Calculated properties

Formula & Space group & System & Theory & Density of states within about 0.2 eV of the Fermi level [states/eV per atom] & Spin polarisation near the Fermi level [%] & Largest spin moment on one atom [μB] \\
\hline
CoRh4Ni2Cu & P4mm & at the lattice parameters of CoPt4Ni2Cu & HSE & 0.631 & -56.76 & 2.368 \\